Calculations on a free-standing 2D crystal of Zr$_{2}$SnPtSe$_{8}$ (zirconium tin platinum selenide) (at the lattice parameters of Zr$_{2}$SnPtS$_{8}$) with GGA-PBE yield an E$_{vac}$ − E$_{CBM}$ of 5.0 eV.
With r²SCAN, we obtain for a free-standing 2D crystal of PtS$_{2}$ (platinum sulfide) (isotropic in-plane strain of +2%) an E$_{vac}$ − E$_{CBM}$ of 4.7 eV.
Calculations on an atomically thin sheet of VReS4 with GGA-PBEsol yield an E$_{vac}$ − E$_{CBM}$ of 4.4 eV.
Calculations on a free-standing 2D crystal of HfSSe with HSE (remark: doubtful) yield an E$_{vac}$ − E$_{CBM}$ of 4.7 eV.
Calculations on a free-standing 2D crystal of HfSTe (isotropic in-plane strain of -0.5%) with r²SCAN yield an E$_{vac}$ − E$_{CBM}$ of 4.6 eV.
With HSE, we obtain for a free-standing 2D crystal of BiScSeTe$_{2}$ an E$_{vac}$ − E$_{CBM}$ of 4.4 eV.
With LDA, we obtain for a sheet of BiSb3Se6 an E$_{vac}$ − E$_{CBM}$ of 5.2 eV.
With HSE06@PBE, we obtain for a free-standing 2D crystal of Ba$_{3}$SnO$_{4}$ (barium tin oxide) (+1% uniaxial strain along the shortest lattice vector) (remark: doubtful) an E$_{vac}$ − E$_{CBM}$ of 2.9 eV.